In experiments on bulk AlN (wurtzite, P63mc), the band gap is 6.02 eV (298 K).
Task: estimate the HSE06@PBE result for the (11-20) surface of wurtzite AlN (space group P63mc) (7.8 Å film).
Answer: calculated smallest direct gap 4.019 eV

Q: What does GLLB-SC give for BiSbI6 (space group R3, #146)?
A: The calculated smallest direct gap is 3.383 eV.